Computed values

transition-state theory on RPBE with PBEsol's prefactor gives a single Rh adatom at a triangular-microfacet step edge (B step) on the (0001) face of Hf (remark: the same calculation in r2SCAN+rVV10 missed its lab check on barriers; the program warned about an electronic state; the prefactor is assumed, and may be tenfold off) a step-edge exchange rate per path for adatom descent at 25 °C of 3.1 s⁻¹, a step-edge exchange rate per path for adatom descent at 100 °C of 800 s⁻¹, a step-edge exchange rate per path for adatom descent at 250 °C of 440000 s⁻¹ and a step-edge exchange rate per path for adatom descent at 400 °C of 1.5e+07 s⁻¹.